At the rev-vdW-DF2//r2SCAN+rVV10 level, the reaction Al* + 3 F* + 3 CH3COOH(g) → Al vacancy + Al(CH3COO)3(g) + 3 HF(g) at a top Al atom (originally bonded to 6 F) on alpha-AlF3 (01-12), 6-fold coordinated site (1.92 nm^2 surface supercell) (remark: r2SCAN+rVV10 missed its lab check on which materials etch) shows an overall reaction energy, normalized per atom removed of 4.59 eV.
According to RPBE//r2SCAN+rVV10, the etch reaction SnF4(s) + 2 THF(g) → SnF4(THF)2(g) of SnF4 (bulk) [I4/mmm] (remark: only r2SCAN+rVV10 has a lab check's verdict) has an overall reaction energy, normalized per atom removed of -0.48 eV.